Within harmonic transition-state theory on RPBE//rev-vdW-DF2, the reaction Ru(EtCp)(dmpd)* → Ru(dmpd)* + (EtCp)* on Ru(0001) precovered with 10.1 H per nm² (1.59 nm² cell, dmpd: 2,4-dimethylpentadienyl) (remark: the layer rearranges into a higher form than its reference, and a lower one may exist; the search may have missed a lower arrangement of the layer; any barrier to entering the layer is left out; DFT didn't follow the whole path; the saddle is mainly another motion than the bond's breaking; may be too fast, as any rise to the separated fragments isn't counted) is found to have a log10 of the probability of reaction per impinging gas molecule at 300 °C, provided the layer does not block it of -26.9.

the bond-breaking step N$_2$H$_4$* → NH$_2$NH* + hydrogen adatom on molybdenum (110) with a preadsorbed NH density of 12.5 nm⁻² (1.12 nm² surface supercell) was studied in harmonic transition-state theory on rev-vdW-DF2 (remark: this method missed its lab check on clean surfaces' barriers; the barrier may be too high, as the path starts above the reactants' lowest state; any barrier to entering the layer is left out), where its log10 of the probability of reaction per impinging gas molecule at 300 °C, provided the layer does not block it equals -5.7.

Within harmonic transition-state theory on optB88-vdW//rev-vdW-DF2, the reaction Rh(C2H4)2(Cp)* → Rh(cyclo[CCHCHCHCH])(C2H4)2* + H* on Rh(211) precovered with 15.7 H per nm² (1.78 nm² surface supercell) (remark: the same calculation in rev-vdW-DF2 missed its lab check on clean surfaces' barriers; any barrier to entering the layer is left out; may be too fast, as any rise to the separated fragments isn't counted) is found to have a log10 of the probability of reaction per impinging gas molecule at 300 °C, provided the layer does not block it of -1.0.